First-principles data

Q: What does PBEsol on r²SCAN+rVV10 geometries give for a freestanding HfO$_2$ membrane with (011) faces and 8 cation layers, derived from the monoclinic P21/c polymorph (37 Å² surface cell, 3 × (one O swapped for 2 F) on each of the top and bottom faces) (remark: not checked against measurements)?
A: The surface energy per unit area (mean of both faces, relative to the crystal and free HF and H2O at 0 K) is -0.63 J m-2, the E − E$_{ref}$ (ref.: bulk monoclinic P21/c with isolated HF and H$_2$O at 0 K) is -182.8 meV per cation, the E(products) − E(reactants) per O replaced by 2 F when the clean slab reacts with HF and liberates H$_2$O is -1.755 eV and the absolute electrostatic potential energy difference between the vacuum regions on either side of the slab is 0.00 eV.

Task: estimate the PBEsol result for a 3-atom In cluster on Ru(0001), with a quarter layer of O in hcp hollows (2×2) (lowest form found, unreacted with the surface) (remark: the same calculation in r2SCAN+rVV10 missed its lab check).
Answer: cluster binding energy per atom vs. separated adatoms on the surface (positive = bound) 0.15 eV, energy cost of splitting off one atom as an isolated adatom 0.24 eV and average energy per atom needed to remove all atoms of the cluster from the surface to vacuum as free atoms 3.25 eV

Task: estimate the r²SCAN+rVV10 result for the reaction [C4H9S]* + Ru(EtCp)2 → EtCp* + [C4H9S]Ru(EtCp) (Ru(EtCp)2 = bis(ethylcyclopentadienyl)ruthenium) at a full inhibitor layer of butanethiol (bound by BuSH + OH* → C4H9S* + H2O; 3.0 per nm²) on hydroxylated monoclinic ZrO$_2$($\bar{1}$11) with 4.5 bridging OH nm⁻² (simulation cell cross-section 1.33 nm²) (remark: not checked against measurements).
Answer: reaction energy including product desorption, relative to the separated reactants 3.09 eV

Q: What does HSE06 give for Ga$_5$Pd (space group No. 140) (crystal structure from r2SCAN)?
A: The product of bulk resistivity and electron mean free path for current along a, with constant mean free path is 29.7 ×10⁻¹⁶ Ω m², the c-axis ρ₀λ figure of merit in the constant-mean-free-path approximation is 11.1 ×10⁻¹⁶ Ω m² and the product of bulk resistivity and electron mean free path ρ$_{0λ}$ (constant λ, conductivity averaged over directions) is 19.0 ×10⁻¹⁶ Ω m².